Computed values

- OH-terminated α-cristobalite SiO$_{2}$(101) bearing 4.9 single Si–OH groups per square nanometer, adsorbed product of the step Hf-O-H* + ZnEt2 → Hf-O-ZnEt* + C2H6 (earlier: HfCl4 binds at O-H and loses Cl as HCl, then H2O replaces the grafted group's Cl with OH, releasing HCl (three times)), adsorbate coverage of 0.61 per nm²: r²SCAN on r²SCAN+rVV10 geometries (remark: the product may have lower forms) shift of the vacuum level by the adsorbate (relative to the adsorbate-free surface) -0.51 eV
- amorphous InGaZnO4 with 6.9 OH per nm², intact adsorbed CO, coverage 0.86 per nm²: r²SCAN on r²SCAN+rVV10 geometries (remark: one small patch, and a learned potential made the glass; the surface is metastable, as it has a lower form; at best metastable, as a reacted form is lower; a bond of the surface opens) shift of the vacuum level by the adsorbate (relative to the adsorbate-free surface) 0.35 eV
- a-HfO$_{2}$ functionalized with OH at 6.7 groups/nm², intact adsorbed MeSH, adsorbate coverage of 0.84 per nm²: r²SCAN on r²SCAN+rVV10 geometries (remark: one small patch, and a learned potential made the glass) shift of the vacuum level by the adsorbate (relative to the adsorbate-free surface) -0.11 eV
- Cl–Si(100)(2×1) with one Si–Cl bond per dimer atom, reacted AlEt3 (split into C4H10AlCl (with Cl from the slab, with no bond to the surface) and C2H5 (on Si)), adsorbate coverage of 0.85 per nm²: r²SCAN on r²SCAN+rVV10 geometries (remark: other products may be lower) shift of the vacuum level by the adsorbate (relative to the adsorbate-free surface) 0.01 eV
- zinc-blende ZnS(110), with one H2S for each top Zn, a third of them split into SH and H, adsorbed product of the step S-H* + SiMe3(NMe2) → S-SiMe3* + HNMe2, coverage 0.82 per nm²: r²SCAN on r²SCAN+rVV10 geometries (remark: the surface is metastable, as it has a lower form; the product may have lower forms) shift of the vacuum level by the adsorbate (relative to the adsorbate-free surface) -0.40 eV
- bare Ge(100), with buckled dimers (p(2×2)), intact adsorbed EtOH, coverage 0.78 per nm²: r²SCAN on r²SCAN+rVV10 geometries shift of the vacuum level by the adsorbate (relative to the adsorbate-free surface) -0.61 eV
- bare, unpassivated (0001) surface of the α polymorph of Al$_{2}$O$_{3}$, intact adsorbed SiMe3(OMe), adsorbate coverage of 0.73 per nm²: r²SCAN on r²SCAN+rVV10 geometries (remark: at best metastable, as a reacted form is lower) shift of the vacuum level by the adsorbate (relative to the adsorbate-free surface) -0.73 eV
- amorphous Si$_{3}$N$_{4}$ surface with 4.3 NH$_{2}$ and 4.3 NH groups per nm², reacted 3-hexyne (inserted into a surface Si-N bond), adsorbate coverage of 0.86 per nm²: r²SCAN on r²SCAN+rVV10 geometries (remark: one small patch, and a learned potential made the glass; the surface is metastable, as it has a lower form; other products may be lower) shift of the vacuum level by the adsorbate (relative to the adsorbate-free surface) 0.08 eV